{"formula": "PbBi2Po2S2", "sg": "R-3m", "xc": "r2SCAN", "electronic permittivity": 20.37}
{"formula": "strontium thiocyanate", "sg": "C2/m", "xc": "r2SCAN", "density [g/cm³]": 2.34, "energy above competing phases [meV/atom]": 178, "cohesive energy [eV/atom]": 5.17}
{"formula": "lithium metaborate", "sg": "Pna2_1", "xc": "PBEsol", "magnetic moment [μB/atom]": 0.00}
{"formula": "Ta2CN", "sg": "P6_3/mmc", "xc": "r2SCAN", "magnetic moment [μB/atom]": 0.00}
{"formula": "PbSnTe2", "sg": "R-3m", "xc": "r2SCAN+rVV10", "volume [Å³/atom]": 33.1}
{"formula": "BeICl", "sg": "Pbam", "xc": "HSE06", "calculated band gap [eV]": 5.65}
{"formula": "NbSbO4", "sg": "Pna21", "xc": "G0W0 with spin-orbit coupling", "calculated band gap [eV]": 4.12, "experimental value": "band gap 3.1 eV (powder)"}
{"formula": "KNbSiO5", "sg": "Imm2", "xc": "r2SCAN", "volume [Å³/atom]": 14.2}